First-principles data

In-Zn-O in the amorphous phase (In:Zn at. ratio 2:1), In atom (bonded to 5 O and 1 H; to 6 O without the defect; 2.31 Å from the defect) at an O vacancy holding two H (charge +2; as one H on metal and a hydroxyl; the missing O was bonded to 4 In; nearest metals In at 1.9 Å, In at 2.4 Å, In at 2.5 Å, In at 2.9 Å and Zn at 3.5 Å) by r2SCAN (remark: not checked against measurements; a learned potential made the glass; without the cell's charged background, about 0.2 eV higher per unit of positive charge; with the core hole its sign may differ) => initial-state In 1s core-level binding energy shift relative to the In average in the defect-free film 0.11 eV, change in the atom's initial-state In 1s binding energy on introducing the defect 0.30 eV
In-Ga-O in the amorphous phase (In:Ga at. ratio 1:1), In atom (bonded to 6 O; 3.40 Å from the defect) at an O vacancy holding two H (charge +2; as one H on metal and a hydroxyl; the missing O was bonded to 3 Ga; nearest metals Ga at 1.9 Å, Ga at 2.0 Å, Ga at 2.4 Å, In at 3.3 Å and Ga at 3.3 Å) by r2SCAN (remark: not checked against measurements; a learned potential made the glass; without the cell's charged background, about 0.2 eV higher per unit of positive charge; with the core hole its sign may differ) => initial-state In 1s core-level binding energy shift relative to the In average in the defect-free film -0.10 eV, change in the atom's initial-state In 1s binding energy on introducing the defect 0.08 eV
amorphous InGaZnO_x (In/Ga/Zn molar ratio 4/1/1), In atom (bonded to 5 O; 3.53 Å from the defect) at an O vacancy holding one H (charge -1; as H on metal; the missing O was bonded to 1 In and 2 Ga; nearest metals Ga at 1.6 Å, In at 1.7 Å, Ga at 2.1 Å, In at 3.5 Å and In at 3.6 Å) by r2SCAN (remark: not checked against measurements; a learned potential made the glass; it may ionize in a larger cell; metals trap two of the electrons, and in HSE06 such forms are almost never as stable as charge +1; without the cell's charged background, about 0.2 eV higher per unit of positive charge; with the core hole its sign may differ) => initial-state In 1s core-level binding energy shift relative to the In average in the defect-free film 0.17 eV, change in the atom's initial-state In 1s binding energy on introducing the defect 0.00 eV